Computed values

compound; symmetry; theory; electron effective mass m* [m_0]
YOCl; Pmmn; HSE06+D3; 0.88